[HSE06] sapphire (Al2O3), Ga_Al-N_O, charge +2, spin 1/2, about C1 symmetry, nucleus: O with 1 N at 1.44 Å and 3 Al at 1.87 to 2.15 Å, 1.44 Å from the atom with the most spin: ¹⁷O Fermi contact term = -7.05 MHz, uniaxial hyperfine constant b of the oxygen-17 nucleus (A∥ = a + 2b) = -14.5 MHz, ¹⁷O C_Q = -13.3 MHz, η_EFG = 0.38, ∫(ρ↑ − ρ↓) dV over the atom's Voronoi cell = 0.064 electrons, integrated s spin density inside the atomic PAW sphere = 0.001 electrons